Simulation summary

crystal  symmetry  case  method  result  experiment
Be4Se3O  P-43m  -  DFT-PBEsol  hole effective mass (harmonic mean over directions) 0.459 m0; Voigt–Reuss–Hill shear modulus 66.14 GPa; Young's modulus (Voigt–Reuss–Hill average) 161.9 GPa; frequency of the highest optical mode at Γ in the computed cell 646.0 cm⁻¹; ΔE_mix vs. F-43m BeSe and F-43m BeO 251.7 meV per atom; ν_H 0.224  -
In4NAs2Bi  I-4  -  SevenNet-l3i5 (machine-learned potential)  minimum optical phonon frequency ω_min at the Γ point (imaginary modes negative) 43.80 cm⁻¹  -
Mg2Hg2SSe3  P3m1  -3% equibiaxial strain in (10-10), other strain components zero  DFT-HSE06  calculated energy gap 1.03 eV  -
Al4PAsSb2  Pmm2  -  HSEsol  calculated lowest direct band-gap energy E_dir 1.549 eV  -
B7NP6  I-4m2  under uniaxial strain of -2.4% in the [001] direction  DFT-HSE06  calculated energy gap 1.19 eV  -
MgCd2SeSTe  Cm  +1% biaxial strain in the (001) plane  RS-DDH  calculated energy gap 2.17 eV  -
bismuth(III) arsenate  I41/a  -  DFT-HSE06  ρ 7.628 g cm⁻³; ⟨d_NN⟩ 1.816 angstrom; a-axis lattice constant 5.092 angstrom; c-axis lattice parameter 11.69 angstrom  density = 7.64 g/cm³ (tetrarooseveltite, scheelite type, from X-ray cell), a = 5.08, c = 11.7 Å (tetragonal)
Rb4RuO4  C2/m  -  SCAN0  max. atomic spin moment m_s 1.418 Bohr magnetons  -